Calculated properties

When CdHgMg$_{4}$Se$_{8}$Sn$_{2}$ in Pm (in the Mg$_{4}$CdHgZn$_{2}$Se$_{8}$ lattice) is calculated with r2SCAN (remark: doubtful: a control may not isolate what it is meant to, or may not be quite as described), the effective mass of electrons is 0.24 mₑ.
When C20H10N2 in P-1 (at 6 GPa) is calculated with r²SCAN+rVV10, the effective mass of electrons is 1.83 mₑ.